Compound	Space group	System	Method	Remark	Result
PdAgO3	Cmmm, #65	neutral silver-on-palladium antisite (AgPd), 30 atoms per supercell, pure elements as reference	r2SCAN meta-GGA	-	defect formation enthalpy ΔHf 1.9 eV
Co8LiZn3Ge4	I4/mmm	-	HSEsol	-	density of electronic states g(E) within roughly 0.4 eV on either side of the Fermi level 0.242 states/eV per atom
CdHg2Te3	I-4m2, #119	(100) surface plane, 6.9-Å-thick slab	PET-OMAD-S (machine-learned potential)	-	γ_surf 0.2 J m⁻²
Ag3RhPt5	Fmm2, #42	-	DFT (PBEsol)	-	bulk elastic modulus 217 GPa
Fe3Co2Ni2	R3m, #160	(11-20) surface plane, 6.2-Å-thick slab	MEAM (force field)	-	γ_surf 2.2 J m⁻²
YScZnIn	F-43m, #216	(110) surface plane, 7.5-Å-thick slab	HSE12s	-	computed band-gap energy 0.0 eV
Cd3HgS2Te2	P3m1	(11-20) surface, 6.5 Å film	HSE06 hybrid DFT	-	computed band-gap energy 2.3 eV
ordered In0.6Ga0.4P	C2, #5	neutral gallium-on-phosphorus antisite (GaP) (site 3 of 3), 30 atoms per supercell, pure elements as reference	r2SCAN-L	doubtful: it includes the strain energy of another functional's geometry	defect formation enthalpy ΔHf 2.5 eV